DFT results

1. CaPdSi3 (space group Cmm2): r2SCAN magnetization M 0.00 Bohr magnetons per atom
2. AgF4K (space group I4/mcm, tetragonal): r2SCAN+rVV10 calculated density 3.88 g/cc, E_compound − E_competing phases -70 meV atom⁻¹, cohesive energy per atom 3.22 eV/atom; vs experiment: density 3.81 g/cm³ (KBrF4 type, powder, X-ray density)
3. Ag2KPS4 (space group I-42m, tetragonal): r2SCAN+rVV10 calculated density 3.89 g/cc, E_compound − E_competing phases -27 meV atom⁻¹, cohesive energy per atom 3.48 eV/atom
4. Pt3S8Ta2 (space group Pbam, orthorhombic): r2SCAN formation energy -0.88 eV/atom
5. BrCZr (space group C2/m, monoclinic): r2SCAN+rVV10, from the Fermi surface average plasma frequency 4.07 eV
6. BiBrISb (space group C2/m, monoclinic): r2SCAN+rVV10 magnetization M 0.00 Bohr magnetons per atom
7. ClO3RbU (space group C2/m, monoclinic): r2SCAN theoretical electronic band gap 2.12 eV
8. Ba2Ga2H9F (space group R3): a learned potential, harmonic, on a structure that the potential relaxed and DFT didn't lowest zone-center optical phonon frequency (MLIP, imaginary shown as negative) 46 cm-1, highest zone-centre mode wavenumber from an ML force field neglecting LO/TO splitting 1880 cm-1, lowest cell-doubling zone-boundary phonon frequency (MLIP, imaginary modes shown as negative) 24 cm-1, MLIP minimum phonon frequency ω_min (negative if imaginary, otherwise 0) 0 cm-1, upper limit of the phonon spectrum predicted by an ML potential 1889 cm-1, ⟨ωph⟩ (ML potential) 705 cm-1
9. InNbTi2 (space group Fm-3m, cubic), pair: Nb Ti: a learned potential, in random cells that it relaxed and DFT didn't chemical ordering energy predicted by a machine learning interatomic potential 93 meV atom⁻¹
10. RhY (space group Pnma, orthorhombic): r2SCAN magnetization M 0.00 Bohr magnetons per atom
11. FeB-type TiSi (space group Pnma): r2SCAN magnetization M 0.00 Bohr magnetons per atom
12. Pb2S4Zr (space group I4/mmm, tetragonal): r2SCAN, of the electrons alone, at long wavelengths optical birefringence 0.235, optical index n 3.266